| crystal | space group | system | theory | remark | result | experimental value |
|---|---|---|---|---|---|---|
| V₂Pd | P4/nmm | at 4 GPa | r2SCAN meta-GGA | - | density of states within about 0.2 eV of the Fermi level 0.849 states/eV per atom | - |
| CaO2 | Cmcm | on the lattice of SrO2 | HSE06+BSE | - | binding energy of the lowest direct exciton 2.803 eV; energy of the lowest bright exciton 3.939 eV | - |
| Sc₄YN₅ | I4/m | - | DFT (PBEsol) | - | volume 11.8 Å³ per atom | - |
| HfSn₄S₆Se₄ | P3m1 | biaxially strained by +0.75% in the (0001) plane | DSH | - | calculated band gap 1.30 eV | - |
| NaInTe₂ | I4̄2d | - | PET-OMat-S (machine-learned potential) | - | lowest optical phonon at the zone centre (negative if imaginary) 31.35 cm⁻¹ | - |
| rock-salt HfN | Fm-3m | +5.4% shear strain between [110] and [001] | optB86b-vdW | - | calculated band gap 0.00 eV | unstrained HfN (Fm-3m): band gap 0 eV (a metal, no gap) |
| Pb₂AsI | R3̄m | - | PET-OMAD-S (machine-learned potential) | without LO-TO splitting | top optical phonon 123 cm⁻¹ | - |
| PbGe₂Te₃ | Cm | +2% (001) biaxial strain, out-of-plane dimension fixed | r2SCAN meta-GGA | doubtful | mean electronic relative permittivity 19.80; long-wavelength refractive index (mean over directions) 4.449 | - |
| MoPt2-type CrNi₂ | Immm | - | DFT-LDA | - | density of states within about 0.2 eV of the Fermi level 0.953 states/eV per atom; mean Fermi velocity 2.810 10⁵ m/s | - |
| V₂TaSn | Cmcm | using the Ti₂TaSn cell parameters | HSE06 hybrid DFT | - | calculated band gap 0.00 eV | - |
| GaAl₂BSb₄ | Pm | - | GW (G0W0@HSE06) | - | calculated band gap 0.99 eV | - |
| C15 ZrCo₂ | Fd3̄m | +1.6% [001] uniaxial strain, lateral dimensions fixed | DFT (PBEsol) | - | resistivity from phonons at 300 K (in the basal plane) 46.03 μΩ cm; resistivity from phonons at 300 K (along c) 44.66 μΩ cm; electron-phonon coupling constant λ 0.541; electrons' mean free path at 300 K 2.081 nm | - |
| Ba₄RhAsBrCl | P2/m | -1% axial strain in the [010] direction | r2SCAN meta-GGA | - | energy relative to the unstrained cell 0.457 meV/atom; uniaxial stress, positive in tension -0.407 GPa | - |
| Y2ZnGeO6 | R3 | - | HISS+SOC | - | volume 11.3 Å³ per atom | - |
| RbScO₂ | P6₃/mmc | +2% [11̄00] uniaxial strain, lateral dimensions fixed | CAM-B3LYP | - | calculated smallest direct gap 8.690 eV; energy relative to the unstrained cell 4.088 meV/atom; uniaxial stress, positive in tension 4.363 GPa | - |
| Ca2PtAu3 | R-3m | - | r2SCAN meta-GGA | - | volume 20.4 Å³ per atom | - |
| GaAlP₂ | R3̄m | - | r2SCAN meta-GGA | - | volume 20.7 Å³ per atom | - |
| CdZn₃Se₃Te | P3m1 | - | HSE06 hybrid DFT | - | volume 26.0 Å³ per atom | - |
| BiSbSeTe₂ | P2/m | - | PBEsol+D3(BJ) | - | energy of formation -0.23 eV per atom | - |
| Ga₅AlAs₄Sb₂ | Pmm2 | using the Ga₅AlP₄Sb₂ cell parameters | HSE06 hybrid DFT | - | lowest optical phonon at the zone centre (negative if imaginary) 48.57 cm⁻¹ | - |
| IrSbTe | Pca2₁ | - | DFT (PBEsol) | - | lowest optical phonon at the zone centre (negative if imaginary) 90.57 cm⁻¹ | - |
| Lu₆TeS₁₂ | R3̄ | using the Sc₆TeS₁₂ cell parameters | PET-OMat-S (machine-learned potential) | - | lowest optical phonon at the zone centre (negative if imaginary) 63.93 cm⁻¹ | - |
| Lu₃GaC | Pm3̄m | - | r2SCAN meta-GGA | - | density of states within about 0.2 eV of the Fermi level 0.098 states/eV per atom | - |
| CsZn2 | Imma | on the lattice of CsHg2 | PET-OMat-S (machine-learned potential) | doubtful: it relaxed to a cell whose proportions differ from the given one's by over 8% | lowest optical phonon at the zone centre (negative if imaginary) 23.89 cm⁻¹ | - |